Simulation summary

Task: estimate the hybrid DFT (HSE06) result for a Ga dangling bond (backed by three N) with added NH2 near the interface of Al2O3 on Al0.25Ga0.75N(0001) (0.8 Å into the Al0.25Ga0.75N from interface 1, the Ga face, (0001), of Al0.25Ga0.75N against Al2O3) (remark: one site in one model; shallow levels aren't counted; a lower structure may be missing; the passivant also bonds to other atoms; its depth differs with its charge).
Answer: preferred charge state in the p-type limit (Fermi level at the Al0.25Ga0.75N VBM) 2 e and q (EF at Al0.25Ga0.75N CBM) 0.00 e